Computed values

Task: estimate the r²SCAN+U result for Ti₂Al₄Ni₇BaO₁₈ (P1̄) (temperature: 300) (remark: without scattering by spins).
Answer: largest principal value of the r2SCAN+U BTE lattice thermal conductivity tensor at 300 K 4.51 W/mK, directionally averaged isotopically pure lattice thermal conductivity κ_lat at 300 K from the Boltzmann transport equation with r²SCAN+U 4.15 W/mK, a-axis lattice thermal conductivity κ_lat at 300 K (r2SCAN+U, phonon BTE) 4.37 W/mK, κ_lat,b (300 K, BTE, r²SCAN+U) 4.02 W/mK and lattice thermal conductivity along the c axis at 300 K (BTE, r2SCAN+U) 4.11 W/mK

Q: What does Boltzmann equation in PET-OMat, on a structure that the potential relaxed and DFT didn't give for V₂ZnO₄ (Fd3̄m) (temperature: 300)?
A: The directionally averaged lattice contribution to the thermal conductivity at 300 K (MLFF + BTE) is 17.64 W/mK, the MLIP-BTE lattice thermal conductivity κL in the best-conducting direction at 300 K is 17.64 W/mK, the Boltzmann-transport lattice thermal conductivity κl along the poorest-conducting direction at 300 K from a machine-learned force field is 17.64 W/mK, the ratio of maximum to minimum directional lattice thermal conductivity at 300 K from the Boltzmann transport equation with a machine learning interatomic potential is 1.00, the average lattice thermal conductivity without isotope scattering at 300 K from the Boltzmann transport equation with a machine-learned interatomic potential is 17.93 W/mK and the mean frequency-normalised phonon linewidth at 300 K from MLIP-based Boltzmann transport is 1.34 %.

Q: What does r²SCANh give for Ga₇ScP₈ (F4̄3m) (remark: without LO-TO splitting)?
A: The maximum zone-center phonon frequency (no LO-TO splitting) is 401 cm⁻¹.

Task: estimate the AMSET without the carriers' screening of phonons (r²SCAN's bands fitted to HSE06's, with spin-orbit coupling) result for In₃AsSe₃ (Cm).
Answer: hole mobility at 600 K (AMSET) 6 cm²/(V s), AMSET-calculated p-type power factor maximized over carrier concentration at 600 K 6.3 μW/(cm K²), AMSET thermopower at 600 K for 10¹⁹ cm⁻³ hole doping 456 μV K⁻¹, ZT_max (p-type, T = 600 K, κph assumed) 0.33, AMSET hole mobility along the second-best axis at 600 K 1 cm²/(V s) and polar optical phonon scattering rate of holes in the pure crystal at 600 K 305.1 per ps

Q: What does vdW-DF3-opt2 give for GaSe (gallium selenide) (P6̄m2)?
A: The net magnetization is 0.0 μB per atom.

Task: estimate the phonons at Γ and the response to a field (r²SCAN) result for Cu3Au3Ta2Te8 (R3m) (temperature: 600, bands: hse06, carriers: electrons, doping: 19).
Answer: εs (AMSET input) 9.5 and effective polar phonon energy 12 meV

Q: What does DFT-PBEsol give for Zn₂Ag₇Pd₂Ru₄Ge₂Si (P4/mmm)?
A: The bulk resistivity at room temperature is 8 micro-ohm cm.

Task: estimate the r²SCAN+rVV10 result for Bi₂MgO₆ (magnesium bismuthate) (P4₂/mnm).
Answer: max ν_NQR(²⁰⁹Bi) 19.7 MHz